compound & symmetry & method & result \\
\hline
HfB$_{4}$H$_{16}$ & P-43m & r2SCAN+rVV10 shifted to the HSE06 gap & onset of direct absorption at 10 per μm 7.25 eV; direct absorption at 589 nm 0.00 per μm; efficiency of an ideal solar cell 0.5 μm thick by direct absorption 0.0 % \\
Li5Ni3Mn2O10 & P-1 & r2SCAN+U shifted to the HSE06 gap & onset of direct absorption at 10 per μm 1.70 eV; efficiency of an ideal solar cell 0.5 μm thick by direct absorption 28.9 % \\